{"compound": "HfO4Zr", "space_group": "#7", "system": "pair made of an interstitial H atom and Zr-site La, polar orthorhombic phase, Hf and Zr in alternate (001) planes, charge +1, spin 1/2, about C1 symmetry, nucleus: O with 1 O at 2.07 Å, 2 Hf at 2.19 to 2.34 Å and 2 Zr at 2.22 to 2.26 Å, 2.07 Å from the atom with the most spin", "method": "HSE06", "remark": "a lower, rearranged state exists", "p contribution to the site's PAW-sphere spin magnetisation [electrons]": 0.348}
{"compound": "hexagonal La2O3", "system": "pair made of interstitial O and La-site Al, charge +1, spin 1/2, about C1 symmetry, nucleus: O with 1 O at 1.34 Å and 5 La at 2.69 to 3.00 Å, 1.34 Å from the atom with the most spin", "method": "HSE06", "p contribution to the site's PAW-sphere spin magnetisation [electrons]": 0.240}
{"compound": "C-type O3Y2", "system": "pair made of Y-site Si and Y-site Al, charge 0, spin 1/2, on the Y site with 6 O at a mean 2.28 Å and the Y site with 6 O at a mean 2.28 Å, about C1 symmetry, nucleus: O with 1 Si at 1.66 Å and 3 Y at 2.47 to 2.79 Å, 2.72 Å from the atom with the most spin", "method": "HSE06", "remark": "this charge is never the stable one", "p contribution to the site's PAW-sphere spin magnetisation [electrons]": 0.008}
{"compound": "BN", "space_group": "F-43m", "system": "Mg on B's site, charge 0, spin 1/2, about C3v symmetry, nucleus: N with 3 B at 1.53 Å and 1 Mg at 1.87 Å, with the most spin", "method": "HSE06", "p contribution to the site's PAW-sphere spin magnetisation [electrons]": 0.327}
{"compound": "β-Si3N4", "space_group": "P63/m", "system": "Ag on Si's site, charge 0, spin 3/2, about Cs symmetry, nucleus: N with 2 Si at 1.73 Å and 1 Ag at 1.97 Å, with the most spin", "method": "HSE06", "p contribution to the site's PAW-sphere spin magnetisation [electrons]": 0.532}
{"compound": "tetragonal O3SrTi", "space_group": "#140", "system": "Ti-site Pd, charge -1, spin 1/2, about C1 symmetry, nucleus: O with 1 Ti at 1.89 Å, 1 Pd at 2.00 Å and 4 Sr at 2.63 to 2.89 Å, 2.0 Å from the atom with the most spin", "method": "HSE06", "remark": "some of the distortion may be the host's own", "p contribution to the site's PAW-sphere spin magnetisation [electrons]": 0.010}
{"compound": "monoclinic HfO2", "system": "pair made of Hf-site La and Hf-site In, charge -1, spin 1/2, about C1 symmetry, nucleus: O with 3 Hf at 2.05 to 2.13 Å, 2.74 Å from the atom with the most spin", "method": "HSE06", "remark": "this charge is never the stable one", "p contribution to the site's PAW-sphere spin magnetisation [electrons]": 0.016}
{"compound": "wurtzite AlN", "space_group": "P63mc", "system": "Mg on Al's site next to S on N's site, charge +1, spin 1/2, about Cs symmetry, nucleus: N with 4 Al at 1.87 to 1.90 Å, 2.92 Å from the atom with the most spin, mean of 2 alike", "method": "HSE06", "p contribution to the site's PAW-sphere spin magnetisation [electrons]": 0.033}
{"compound": "rutile SnO2", "space_group": "P42/mnm", "system": "Os on Sn's site, charge +1, spin 3/2, about D2h symmetry, nucleus: O with 3 Sn at 2.05 to 2.08 Å, 3.79 Å from the atom with the most spin, mean of 4 alike", "method": "HSE06", "p contribution to the site's PAW-sphere spin magnetisation [electrons]": 0.010}
{"compound": "bixbyite In2O3", "space_group": "#206", "system": "pair made of In-site Ti and O-site N, charge +1, spin 1/2, on the In site with 6 O at a mean 2.19 Å, about C1 symmetry, nucleus: N with 1 Ti at 2.02 Å and 3 In at 2.21 to 2.50 Å, part of the defect and with the most spin", "method": "HSE06", "remark": "this charge is never the stable one", "p contribution to the site's PAW-sphere spin magnetisation [electrons]": 0.526}
{"compound": "tetragonal HfO4Si", "space_group": "#141", "system": "pair made of antisite Si on the Hf sublattice and Si-site P, charge 0, spin 1/2, about C1 symmetry, nucleus: O with 1 Si at 1.62 Å and 1 Hf at 2.18 Å, 2.3 Å from the atom with the most spin", "method": "HSE06", "p contribution to the site's PAW-sphere spin magnetisation [electrons]": 0.045}
{"compound": "monoclinic Ga2O3", "system": "pair made of Ga-site Zn and Ga-site Sn, charge +1, spin 1/2, on the Ga site with 4 O at a mean 1.84 Å and the Ga site with 6 O at a mean 2.00 Å, about Cs symmetry, nucleus: O with 1 Zn at 2.02 Å and 2 Ga at 2.05 Å, with the most spin", "method": "HSE06", "p contribution to the site's PAW-sphere spin magnetisation [electrons]": 0.696}
{"compound": "monoclinic ZrO2", "space_group": "P21/c", "system": "vanadium (V, which isn't a vacancy) on Zr's site, charge 0, spin 1/2, about C1 symmetry, nucleus: O with 1 V at 1.76 Å and 2 Zr at 2.27 to 2.28 Å, 1.76 Å from the atom with the most spin", "method": "HSE06", "p contribution to the site's PAW-sphere spin magnetisation [electrons]": -0.046}
{"compound": "MgO", "space_group": "Fm-3m", "system": "B on Mg's site next to Li on Mg's site, charge +1, spin 1/2, about Cs symmetry, nucleus: O with 5 Mg at 2.13 to 2.20 Å, with the most spin", "method": "HSE06", "remark": "HSE06, which gave the structure, may spread the hole too far", "p contribution to the site's PAW-sphere spin magnetisation [electrons]": 0.608}
{"compound": "alpha-Al2O3", "space_group": "#167", "system": "pair made of Al-site Hf and O-site C, charge 0, spin 1/2, about C1 symmetry, nucleus: O with 4 Al at 1.86 to 1.97 Å, 2.63 Å from the atom with the most spin", "method": "HSE06", "p contribution to the site's PAW-sphere spin magnetisation [electrons]": 0.025}
{"compound": "Si2N2O", "space_group": "Cmc21", "system": "P on Si's site next to P on Si's site, charge +1, spin 1/2, about C1 symmetry, nucleus: N with 1 P at 1.66 Å and 2 Si at 1.74 to 1.75 Å, 1.66 Å from the atom with the most spin", "method": "HSE06", "remark": "this charge is never the stable one", "p contribution to the site's PAW-sphere spin magnetisation [electrons]": 0.070}
{"compound": "wurtzite ZnO", "space_group": "P63mc", "system": "Ag on Zn's site next to Ga on Zn's site, charge +1, spin 1/2, about C1 symmetry, nucleus: O with 3 Zn at 1.97 to 1.99 Å and 1 Ag at 2.15 Å, 2.15 Å from the atom with the most spin", "method": "HSE06", "p contribution to the site's PAW-sphere spin magnetisation [electrons]": 0.190}
{"compound": "hexagonal GaN", "system": "pair made of an interstitial F atom and Ga-site Mn, charge +1, spin 1, about Cs symmetry, nucleus: N with 1 Mn at 1.91 Å and 3 Ga at 1.94 to 2.06 Å, 1.91 Å from the atom with the most spin", "method": "HSE06", "remark": "may be spin-contaminated", "p contribution to the site's PAW-sphere spin magnetisation [electrons]": -0.166}
{"compound": "rutile GeO2", "space_group": "P42/mnm", "system": "Cu on Ge's site, charge 0, spin 3/2, about Cs symmetry, nucleus: O with 3 Ge at 1.87 to 1.93 Å, 4.44 Å from the atom with the most spin, mean of 2 alike", "method": "HSE06", "p contribution to the site's PAW-sphere spin magnetisation [electrons]": 0.023}
{"compound": "low quartz (O2Si)", "system": "pair made of an interstitial Li atom and Si-site Ga, charge -1, spin 1/2, about C1 symmetry, nucleus: O with 1 Si at 1.58 Å, 1 Li at 1.82 Å and 1 Ga at 2.01 Å, 2.01 Å from the atom with the most spin", "method": "HSE06", "remark": "this charge is never the stable one", "p contribution to the site's PAW-sphere spin magnetisation [electrons]": 0.005}
{"compound": "anatase O2Ti", "system": "Ti-site Mn, charge -2, spin 5/2, about D2d symmetry, nucleus: O with 2 Ti at 1.83 to 1.91 Å and 1 Mn at 2.05 Å, 2.05 Å from the atom with the most spin, mean of 4 alike", "method": "HSE06", "p contribution to the site's PAW-sphere spin magnetisation [electrons]": 0.004}
{"compound": "monoclinic GaInO4Zn", "space_group": "#10", "system": "Ga-site Ir, Ga and Zn ordered in rows, charge 0, spin 1, about Cs symmetry, nucleus: O with 1 Ga at 1.86 Å, 1 Zn at 1.99 Å and 1 Ir at 2.02 Å, 2.02 Å from the atom with the most spin, mean of 2 alike", "method": "HSE06", "p contribution to the site's PAW-sphere spin magnetisation [electrons]": 0.074}